DFT results

At the HSE06+D3(BJ) level, Nb5TaC3Se6 in Cm, no. 8 shows a cell volume per atom of 16.1 Å^3/atom.